DFT (PBEsol) run on GaAlGe (F-43m), (110) surface, 11.0 Å film finished: surface energy = 0.7 J/m2
TM run on Pd3In (#221) finished: density of states within about 0.4 eV of the Fermi level = 0.754 states/eV per atom
DFT (PBEsol) run on (100) AgCu2Al4 surface (#107), 5.5 Å thick layer finished: calculated band gap = 0.0 eV
hybrid DFT (HSE06) run on (100) RbNaZnS2 surface (#15), 10.1 Å thick layer finished: surface energy = 0.5 J/m2
hybrid DFT (HSE06) run on MgZnS2 (#115), copper at the magnesium position, on 1 of 8 sublattice sites finished: calculated widest gap near the Fermi level = 2.358 eV, net spin moment of the cell = 1 μB, largest spin moment on one atom = 0.554 μB
PBEsol+DMFT run on TaFe4Zn (#216), neutral tantalum vacancy, periodic cell with 24 atoms finished: largest lasting moment of a d shell in the paramagnet = 1.315 μB, largest instantaneous moment of a d shell = 2.129 μB
DFT (r2SCAN) run on (001) Fe2IrRh6 surface (#12), 6.4 Å thick layer (remark: doubtful) finished: net magnetic moment = 1.1 μB/atom
DFT (r2SCAN) run on (10-10) HfCu2Al surface (#194), 7.2 Å thick layer finished: density of states within about 0.2 eV of the Fermi level = 0.480 states/eV per atom